Simulation summary

formula; space group; case; method; remark; highest phonon wavenumber at q = 0 (without LO–TO splitting) [1/cm]
Cd₃HgS₂Se₂; #156; -; PET-OMat-S (machine-learned potential); without LO-TO splitting; 270
HfSnPtSe6; R3; +2.4% biaxial strain in the (0001) plane, other dimensions held; r²SCAN+D3(BJ); without LO-TO splitting; 220
Mg₂Al₂S₂Se₃; #164; under uniaxial strain of -4.5% in the [11̄00] direction, other dimensions fixed; r²SCAN+D3(BJ); without LO-TO splitting; 596
Mn₅Ni; #189; -; MACE-MPA-0 (machine-learned potential); without LO-TO splitting; 223
full-Heusler MnCo₂Al; -; (111) plane strained biaxially by -1.2%; DFT (r2SCAN); without LO-TO splitting; 374
Ti4PtAg; P4/mmm; -; DFT-PBEsol; without LO-TO splitting; 319
Co₂NbSi₃; #115; -; hybrid DFT (HSE06); without LO-TO splitting; 396
ZrIr2Zn; P4/mmm; +1.5% biaxial strain in the (110) plane; DFT (r2SCAN); without LO-TO splitting; 220
Zr₂Ir₃In₂; #166; -; hybrid DFT (HSE06); without LO-TO splitting; 213
CaZn₅O₆; #21; -; DFT (r2SCAN); without LO-TO splitting; 552
K₂Ag₂ThS₄; #12; under uniaxial strain of +1.6% in the [100] direction, other dimensions fixed; SevenNet-0 (machine-learned potential); without LO-TO splitting; 266
VCoGe; #194; (0001) plane strained biaxially by -2.4%; hybrid DFT (HSE06); without LO-TO splitting; 342